{"formula": "pristine W(110)", "case": "ordered monolayer of the phosphonic acid C6H2F5O3P (R-PO(OH)2 → RPO3H* + ½ H2, R = pentafluorophenyl), 3.54 molecules/nm², 2 per cell", "xc": "optB88-vdW on rev-vdW-DF2 geometries", "remark": "not checked against measurements", "SAM formation energy per molecule vs the unfunctionalized surface and gas-phase precursor (negative if exothermic) [eV]": -3.24}
{"formula": "the reaction SiH3CH3* → SiH2CH3* + H* on Si-terminated TaSi2(10-12) precovered with 7.9 CH3 per nm²", "case": "1.53 nm² cell", "xc": "harmonic transition-state theory on rev-vdW-DF2", "remark": "this method missed its lab check on clean surfaces' barriers; the layer has a lower arrangement that the search missed; the surface itself rearranges; counts from the reactant's rearranged layer; the top may be too high, as its layer is in a higher form than the reactant's; only an estimate, as no saddle converged", "log10 of the probability of reaction per impinging gas molecule at 300 °C, provided the layer does not block it": -5.9}
{"formula": "free-standing (001) slab of antipolar orthorhombic (Pbca) Hf₀.₅Zr₀.₅O₂ with 6 cation layers", "case": "orientation referred to a 10.0 × 5.2 × 5.1 Å cell, alternate Hf and Zr planes, clean slab, 2 Y replacing Hf and 1 O vacancy per 53 Å² lateral cell, dopants at the surface cation layer", "xc": "one-shot HSE06 on r²SCAN+rVV10 orbitals and geometries", "remark": "not checked against measurements; includes a lasting rearrangement of the host", "energy of solution of cubic bixbyite Y₂O₃ with formation of monoclinic HfO₂ [eV per Y]": -0.292}
{"formula": "α-AlF3(01-12) at its fivefold site", "case": "ligand transfer F* + BCl3 → Cl* + BFCl2, which hands Cl to a top Al atom (originally bonded to 5 F; already with 1 Cl in place of as many F), 1.92 nm² cell", "xc": "ωB97M-V//r²SCAN+rVV10", "remark": "r2SCAN+rVV10 missed its lab check on barriers; no saddle was found; other bonds change too; the ligand ends on another atom", "Ea from the adsorbed state [eV]": 0.55}
{"formula": "product complex (PC) for Hf(CH₃O)₃I + HI → Hf(CH₃O)₂I₂ + CH₃OH (protolysis, gas phase)", "case": "calculated as a singlet", "xc": "ωB97X-D3(BJ)", "r(Hf–O) of the scissile bond [Å]": 2.31, "Mayer bond order of the Hf–O bond broken in the reaction": 0.33, "r(H–I) of the scissile bond [Å]": 2.80, "Mayer bond order of the H–I bond broken in the reaction": 0.04, "Hf–I distance (bond formed in the reaction) [Å]": 2.77, "MBO(Hf–I) for the bond formed during the reaction": 0.84}
{"formula": "hexagonal ruthenium metal (Ru)", "sg": "P6₃/mmc, hexagonal", "case": "cobalt as a solute on the (0001) face, Co substituting for a step-edge Ru atom at the close-packed A step (square microfacet), one per 8.1 Å of step, unreconstructed vicinal (01-19) surface, alternating A and B steps, mean terrace width 10.5 Å", "xc": "LDA on rescaled PBEsol geometries", "magnetic moment on the Co atom [Bohr magnetons]": 0.8}
{"formula": "wurtzite CdSe (P63mc) with Cl on 6.25% of the Se sites (1.1×10²¹ cm⁻³)", "case": "periodic array of neutral dopants, at the undoped r2SCAN+rVV10 lattice, no spin-orbit coupling", "xc": "HSE06 on r²SCAN geometries", "remark": "this method missed its lab check", "Fermi energy referenced to the VBM [eV]": 2.887, "increase in the optical gap ΔEg,opt [eV]": 1.393, "electron optical effective mass [mₑ]": 0.441, "ωp (unscreened) [eV]": 1.86}
{"formula": "unsupported 6-cation-layer (111) slab cleaved from ferroelectric o-ZrO₂ (Pca21)", "case": "P along c, +P face capped with 1 OH⁻ and −P face with 1 H⁺, 2 Gd substituting Zr plus 1 O vacancy per 46 Å² cell, dopants at the film center", "xc": "one-shot HSE06 on r²SCAN+rVV10 orbitals and geometries", "remark": "not checked against measurements; the doped film is only metastable", "doping reaction energy (reactant: bixbyite Gd₂O₃, by-product: monoclinic ZrO₂) [eV per Gd]": 0.157}
{"formula": "a-In–Ga–Zn–O with cation ratio In:Ga:Zn = 1:3:6", "case": "O atom (bonded to 1 In and 3 Zn at 1.96 to 2.11 Å), defect-free, melt-quenched sample 7", "xc": "HSE06 on r²SCAN geometries", "remark": "such values missed their lab check; a learned potential made the glass", "¹⁷O quadrupolar coupling constant C_Q [MHz]": 1.20}
{"formula": "Si-rich hydrogenated amorphous silicon nitride (a-SiN:H, 13 at.% H, Si₅₂N₅₆H₁₆ supercell)", "case": "reaction Si-N + HBr → Si-Br + H-N of one molecule with one Si-N bond, at one 1.75 Å bond picked as typical, with the attacked Si bonded to 1 H and 3 N, and the leaving N to 3 Si at angles of 108° and 133° to the bond, before the molecule comes", "xc": "r²SCAN+rVV10", "remark": "the glass is a bond-switching model", "QTAIM charge of the attacked Si center [e]": 2.99, "partial charge (Bader) on the leaving N [e]": -2.30}
{"formula": "reactant complex of the gas-phase abstraction Ti(CH3)2Cp2 + O → Ti(CH2)(CH3)Cp2 + OH", "case": "spin multiplicity 3", "xc": "ωB97M-V//ωB97X-D3(BJ)", "remark": "not checked against measurements", "enthalpy at 298 K with respect to the infinitely separated reactants [kJ/mol]": -7.2}
{"formula": "monocation [Ni(H₂O₂)(O₂)(H₂O)₄]⁺ in water solution", "case": "octahedral, quartet, ligand bound by 1 O and 1 OH, protonated at O and coordinated O; ligand, in any protonation state: peroxide", "xc": "B3LYP-D4/C-PCM with no outer waters", "remark": "a ligand is largely a radical, so the oxidation state is only formal", "oxygen–hydrogen bond length for the most positive hydrogen [Å]": 0.975, "zero-point energy correction [kJ/mol]": 348.3, "CN(Ni)": 6}
{"formula": "an O vacancy with added N near the interface of amorphous Al2O3 on amorphous InGaZnO4", "case": "2.4 Å into the amorphous InGaZnO4 from interface 1", "xc": "hybrid DFT (HSE06)", "remark": "one site in one model", "net magnetic moment (spin only) in charge state +5 [Bohr magnetons]": 0.00, "nearest-neighbor distance of the N atom, to O, charge state +5 [Å]": 1.228, "IAO partial charge on N (charge state +5) [e]": 0.38}
{"formula": "HN(CH₃)₂* → N(CH₃)₂* + H* on the Sc/Si-terminated ScSi(010) surface (lattice constants c < a < b)", "xc": "RPBE//rev-vdW-DF2", "remark": "not checked against measurements", "reaction energy with each species adsorbed separately [eV]": -0.32}
{"formula": "monoclinic hafnia", "sg": "P2₁/c, monoclinic", "case": "Lu–La defect pair (Lu_Hf–La_Hf), charge -1, spin 1/2, about C1 symmetry, nucleus: Hf with 7 O at 2.03 to 2.30 Å, 3.97 Å from the atom with the most spin", "xc": "PBEsol on HSE06 geometries", "remark": "this charge is never the stable one", "Voronoi atomic spin population ρ [electrons]": 0.007}
{"formula": "reaction Ti(CH3)2Cp2* → Ti(CH2)(CH3)Cp2* + H* on N/Ti-terminated TiN(100)", "xc": "harmonic transition-state theory on RPBE//rev-vdW-DF2", "remark": "the reactant is unbound in this method, so this means little", "log10(kf/s⁻¹) at 200 °C": -3.9, "log10(kf/s⁻¹) at 300 °C": -1.2, "log10(kf/s⁻¹) at 400 °C": 0.6}